Calculated properties

Crystal & Case & Theory & Remark & Result \\
\hline
V_O–Cl complex near the a-Al$_{2}$O$_{3}$/a-InGaZnO$_{4}$ interface & d$_{int}$ = 5.1 Å (in a-Al$_{2}$O$_{3}$, from interface #1) & HISS & one site in one model; a nearby site is lower; a lower state of another sort isn't counted; a lower structure may be missing; not checked against measurements & passivation reaction energy (negative if exothermic) exchanging atoms with Cl2 molecules (Fermi level at mid-gap of amorphous InGaZnO4) -0.48 eV; passivation reaction energy (negative if exothermic) from HCl, releasing 1/2 H2 (Fermi level at mid-gap of amorphous InGaZnO4) 0.54 eV \\
near-interface Ge2O≡Ge• center with added Cl in HfO$_{2}$/Ge(001) & 0.3 Å from the bottom HfO$_{2}$/Ge(001) interface (interface 2), on the Ge side & HSE06 & one site in one model; the site was built around H, so may be tight; a lower structure may be missing; not checked against measurements & passivation reaction energy (negative if exothermic) exchanging atoms with Cl2 molecules (Fermi level at mid-gap of Ge) -0.59 eV; passivation reaction energy (negative if exothermic) from HCl, releasing 1/2 H2 (Fermi level at mid-gap of Ge) 0.39 eV \\
an O vacancy with added Cl near the interface of amorphous SiO2 on amorphous InGaZnO4 (model 2) & 0.5 Å into the amorphous InGaZnO4 from interface 1 & r²SCAN & one site in one model; includes a wider rearrangement of the stack; a lower structure may be missing; not checked against measurements & passivation reaction energy (negative if exothermic) exchanging atoms with Cl2 molecules (Fermi level at mid-gap of amorphous InGaZnO4) -1.85 eV; passivation reaction energy (negative if exothermic) from HCl, releasing 1/2 H2 (Fermi level at mid-gap of amorphous InGaZnO4) -0.88 eV \\
Si dangling bond (backed by three N) with added Cl near the interface of SiO2 on Si3N4 & d$_{int}$ = 6.8 Å (in a-Si$_{3}$N$_{4}$, from interface #1) & HISS & one site in one model; the site was built around H, so may be tight; a lower structure may be missing; not checked against measurements & passivation reaction energy (negative if exothermic) exchanging atoms with Cl2 molecules (Fermi level at mid-gap of amorphous Si3N4) -0.93 eV; passivation reaction energy (negative if exothermic) from HCl, releasing 1/2 H2 (Fermi level at mid-gap of amorphous Si3N4) 0.09 eV \\
an O vacancy with added Cl near the interface of amorphous Al2O3 on amorphous InGa3Zn2O8 & 0.3 Å into the amorphous InGa3Zn2O8 from interface 1 & HISS & one site in one model; includes a wider rearrangement of the stack; a lower structure may be missing; not checked against measurements & passivation reaction energy (negative if exothermic) exchanging atoms with Cl2 molecules (Fermi level at mid-gap of amorphous InGa3Zn2O8) 0.41 eV; passivation reaction energy (negative if exothermic) from HCl, releasing 1/2 H2 (Fermi level at mid-gap of amorphous InGa3Zn2O8) 1.43 eV \\
V_O–Cl complex near the a-HfO$_{2}$/a-InGa$_{3}$Zn$_{2}$O$_{8}$ interface & d$_{int}$ = 0.7 Å (in a-InGa$_{3}$Zn$_{2}$O$_{8}$, from interface #1) & HISS & one site in one model; a nearby site is lower; a lower state of another sort isn't counted; a lower structure may be missing; not checked against measurements & passivation reaction energy (negative if exothermic) exchanging atoms with Cl2 molecules (Fermi level at mid-gap of amorphous InGa3Zn2O8) -0.18 eV; passivation reaction energy (negative if exothermic) from HCl, releasing 1/2 H2 (Fermi level at mid-gap of amorphous InGa3Zn2O8) 0.83 eV \\
near-interface Si2O≡Si• center with added Cl in HfO$_{2}$/Si(001) & 0.5 Å into the silicon from its upper (001) interface with HfO$_{2}$ (interface 1) & HSE06 & one site in one model; the site was built around H, so may be tight; a lower structure may be missing; the passivant also bonds to other atoms; not checked against measurements & passivation reaction energy (negative if exothermic) exchanging atoms with Cl2 molecules (Fermi level at mid-gap of Si) -2.50 eV; passivation reaction energy (negative if exothermic) from HCl, releasing 1/2 H2 (Fermi level at mid-gap of Si) -1.52 eV \\